amorphous Ga2O3, O atom (bonded to 3 Ga; 2.86 Å from the defect) at interstitial H (charge -1; as H on metal; nearest metals Ga at 1.5 Å, Ga at 2.9 Å, Ga at 2.9 Å, Ga at 3.0 Å and Ga at 3.3 Å) by HSE06 on r²SCAN geometries (remark: such values missed their lab check; a learned potential made the glass; usually not the lowest form at this charge) → C_Q(¹⁷O) 5.06 MHz
Mo(110)/RhSi(001) (bcc/B20) heterostructure, listed bottom to top, common cell with 6:2 surface unit cells, peak strain 2.5%, successive crystals' close-packed directions rotated 13° by LAK + Landauer transport (remark: the same calculation in r2SCAN missed its lab check on sharp joins of pure metals; an idealized interface; sensitive to the cell, as the crystal has few channels) → Sharvin-corrected specific resistance 18.4 fΩ m², mean electron reflection probability for incidence from the lower Mo 96.3 %, mean R for electrons entering the interface from the upper RhSi 56.3 %, area-normalized Landauer conductance 0.04145 ×10¹⁵ S/m²
CH2OH* fragmentation step giving CH2* + OH* on an Co(0001) slab by rev-vdW-DF2 (remark: not checked against measurements) → ΔE of reaction with adsorbates at infinite separation -0.91 eV
gas-phase dissociative ionization e⁻ + Si2Me6 → SiMe3⁺ + SiMe3 + 2 e⁻ by ωB97M-V//ωB97X-D3(BJ) (remark: not checked against measurements) → E_th (thermochemical, 0 K) 9.54 eV
process e⁻ + Pt(CO)2(PH3) → Pt(CO)2⁻ + PH3 (DEA, gas phase) by PBE0-D3(BJ)//ωB97X-D3(BJ) (remark: not checked against measurements) → E_th (thermochemical, 0 K) -0.06 eV
Si dangling bond back-bonded to two O atoms and one Si atom near the SiO2/Si0.75Ge0.25(110) interface (Si0.75Ge0.25 strained to Si), 1.4 Å into the amorphous SiO2 from interface 1, total charge 0, reaction: Si• + H2O → Si-OH + H by RPBE (remark: one path at one site in one model; the released atom ends up bonded, not free; an end point may not be fully relaxed; more than one step, with one saddle converged; not checked against measurements) → relative energy of the transition state (zero: separated neutral dangling bond and H2O gas molecule) 0.81 eV
diamond (C), Mg at an interstitial site by HSE06 → nearest-neighbour Mg–C distance, charge state +2 1.72 Å, nearest-neighbour Mg–C distance, charge state +1 1.72 Å, nearest-neighbour Mg–C distance, charge state 0 1.71 Å
gas-phase reaction AgCp + H2O → Ag(OH) + CpH by r²SCAN-D4//PBE0-D3(BJ) (remark: not checked against measurements) → ΔH_298K for the reaction 70.7 kJ/mol
amorphous SiO2 with 4.1 OH per nm², reaction OH* + Si(nBu)(OH)3 → C4H11O3Si* + H2O (Si(nBu)(OH)3 = butyltrihydroxysilane), 1.45 nm² cell, gas at 10 Pa by transition-state theory on r²SCAN+rVV10 (remark: this method missed its lab check on sticking probabilities; one patch of a glass that a learned potential made; the adsorbed and transition states count from slightly different forms of the surface; the reference surface relaxed to a lower form; the slab has a lower form; with estimated vibrations) → Arrhenius activation energy referenced to the adsorbed state at 250 °C 1.18 eV, log₁₀ of the Arrhenius prefactor for the surface reaction starting from the adsorbed state, in s⁻¹, at 250 °C 13.4, log10 of the rate constant from the adsorbed state in s⁻¹ at 250 °C 2.0
CH3OH(ads) → CH2OH(ads) + H(ads) on Al-terminated θ-phase CuAl2(001) by harmonic transition-state theory on r²SCAN+rVV10//rev-vdW-DF2 (remark: the same calculation in rev-vdW-DF2 missed its lab check on barriers) → log₁₀ of the forward rate constant k_f (s⁻¹) at 200 °C -3.3, log₁₀ of the forward rate constant k_f (s⁻¹) at 300 °C -0.6, log₁₀ of the forward rate constant k_f (s⁻¹) at 400 °C 1.3, lg(k_rev/s⁻¹) at 300 °C, site-normalised, unit coverages 2.4, log10 of the reactive sticking coefficient at 300 °C -9.4
4H-SiC, C vacancy neighboring As substituting for Si, 4H polytype, charge +2, spin 1/2, on the hexagonal site of C and the hexagonal site of Si, about C3v symmetry, nucleus: Si with 3 C at 1.84 to 1.85 Å, 3.18 Å from the atom with the most spin, mean of 3 alike by DD-PBE0 on HSE06 geometries (remark: the isotropic part lacks core polarization) → ²⁹Si isotropic hyperfine coupling constant -44.9 MHz, ²⁹Si anisotropic hyperfine parameter b (with A∥ = a + 2b) -11.9 MHz
InGaZnO4 (space group #10), O vacancy neighboring Al substituting for Zn, cation-ordered structure, O site coordinated by 2 Ga + 2 Zn, average distance 2.03 Å, total magnetic moment 1 μB for q = +2 and 0 μB for q = +1, metastable configuration for q = +2 by HSE06 (remark: one charge is never the lowest (negative U); the pair isn't bound at some charges; such barriers missed their lab check, and real ones can be far lower) → Marcus barrier for electron capture in charge state +2 0.01 eV, E_b,p (classical, CC diagram, q = +1 before capture) 0.02 eV, Marcus-theory energy barrier to hole capture, initial charge +1 0.03 eV